## α-AlErB$_{4}$
r²SCAN results
density: 6.58 g/cm³
energy above competing phases: -11 meV/atom
states at Fermi level: 0.12 per eV per atom

## VNa$_{2}$PN$_{4}$ (space group No. 82)
r²SCAN results
density: 3.09 g/cm³
energy above competing phases: 4 meV/atom
cohesive energy: 4.52 eV/atom

## ThCuTlSe$_{3}$(010) surface (space group No. 63)
DD-RSH-CAM, with the vacuum from r2SCAN+rVV10 results
ionisation energy by DD-RSH-CAM: 5.00 eV
electron affinity by DD-RSH-CAM: 2.65 eV

## BaUO4 (space group R-3m), (01-12) surface
r2SCAN+rVV10 results
surface energy: 0.64 J/m²

## TeOBr$_{2}$ (space group No. 11)
r2SCAN+D4 results
volume: 26.0 Å³ per atom

## MgSnI4 (space group P-3m1)
r2SCAN+rVV10 results
net moment: 0.00 μB per atom

## AuNaF$_{6}$ (space group No. 148)
r²SCAN results
energy of formation: -1.63 eV per atom

## CdPb$_{2}$I$_{6}$ (space group No. 162)
r2SCAN+rVV10 results
density: 5.85 g/cm³
energy above competing phases: 11 meV/atom
cohesive energy: 2.52 eV/atom

## TiN: the TiN(001) surface with 1 N, 1 Si and 1 Ti added, structure e8bf46
PBEsol results
energy from the start: 0.49 eV

## AlBe$_{2}$ (space group No. 227)
r²SCAN results
volume: 10.4 Å³ per atom

## ZrInF$_{7}$ (space group No. 4)
r2SCAN+rVV10 results
energy of formation: -3.52 eV per atom

## MoSe2: monolayer MoSe2 with 1 Mo, 1 Ti and 1 H added, structure ae6e63
PBEsol results
energy from the start: -1.92 eV

## GaAs (1 µm, 2e15 cm⁻³ doping)
PBE phonon scattering with HSE06-matched bands in an energy-diffusion equation results
electrons' drift velocity at breakdown: 0.512 10⁷ cm/s

## HgY$_{2}$Se$_{4}$(02$\bar{2}$1) surface (space group No. 164)
r2SCAN+rVV10 results
surface energy: 0.29 J/m²

## lanthanum oxytelluride(001) surface (space group No. 139)
r2SCAN+rVV10 results
surface energy: 0.88 J/m²

## TmCu2Si2 (space group I4/mmm)
r²SCAN results
volume: 15.2 Å³ per atom

## lanthanum oxide iodide (space group No. 129)
r2SCAN+rVV10 results
energy of formation: -3.10 eV per atom

## CuSe$_{3}$Br (space group No. 53)
HSE results
theoretical band gap: 1.83 eV
observed: CuSe3Br (phase not stated): optical gap 2.0 eV (single crystal, 298 K, approximate value, spectral reflectance)

## CaNbN2 (space group R-3m)
r²SCAN results
energy of formation: -1.38 eV per atom

## BaCuAu (space group P63/mmc)
r2SCAN+rVV10 results
energy of formation: -0.43 eV per atom

## 4H-SiC with aluminum and germanium doping concentrations of 10^18.3 and 10^19 cm^-3, respectively, grown at 1350 °C, an anion share of 1 and a hydrogen pressure of 10^−1 bar
r2SCAN results
remark: hydrogen from H2 or its compound with the anion, whichever gives it the lower chemical potential; an upper limit
log10 of the compensating charge per cm³: 12

## NaReN2 (space group P63/mmc)
HSE results
theoretical band gap: 0.89 eV

## CaGe (space group No. 63)
r²SCAN results
density: 3.81 g/cm³
cohesive energy: 3.74 eV/atom
states at Fermi level: 0.346 per eV per atom

## Br|Si1Ge3Si1|Cl at +1.5% strain with 15×10¹² electrons per cm²
r²SCAN results
Stark shift of the gap: -41 meV
gate voltage: 1.15 V
capacitance-equivalent thickness: 1.61 nm

## single hole in the corundum polymorph of Al$_{2}$O$_{3}$ subjected to 0% and −1% strains
PBEsol+U results
self-trapping energy: 0.523 eV
hopping barrier: 0.486 eV
optical depth: 2.49 eV

## ZrN on 1.8 nm HfO2 and 0.7 nm SiO2, cap plane with 1 Zr, oxygen plane with 3 vacant, contact plane with 4 vacant, second plane with 2 vacant
LDA results
threshold voltage: 0.176 V
effective work function: 4.38 eV
work of separation: 6.11 J/m²

## sodium chlorostannate (space group No. 148)
r2SCAN+rVV10 results
hole mass in the heaviest direction: 8.73 mₑ
holes' distance to the next band at their edge: 0.17 eV
electrons' least distance to the next band, among the states near their edge: 3.38 eV
holes' least distance to the next band, among the states near their edge: 0.02 eV

## Th$_{2}$Sb$_{2}$N (space group No. 164)
r²SCAN results
net moment: 0.00 μB per atom

## Nd$_{8}$CaS$_{9}$F$_{8}$ (space group No. 139)
r²SCAN results
energy of formation: -3.27 eV per atom

## PdLa (space group No. 63), interstitial hydrogen atom ($\mathrm{H_{i}}$)
GGA-PBE results
binding energy of one added H atom: 0.45 eV
volume that one added H atom takes up: 0.8 Å³
change of the cell's net moment with one H atom added: 0.00 μB

## ZrMgSb$_{2}$O$_{8}$ (space group No. 3)
r²SCAN results
theoretical band gap: 3.57 eV

## Tl$_{3}$PdNi$_{2}$Y$_{3}$ (space group No. 189)
r²SCAN results
density: 9.67 g/cm³
energy above competing phases: 36 meV/atom
cohesive energy: 4.03 eV/atom
states at Fermi level: 0.73 per eV per atom